Task: estimate the DFT (PBEsol) result for Ba3Ta2TiO9 [P-3m1].
Answer: E_form -3.14 eV/atom